Calculations on scandium aluminum gallium nitride (Sc₃Al₂GaN₆) in C2/m, No. 12 with PBEsol yield a volume per atom of 10.1 Å^3/atom.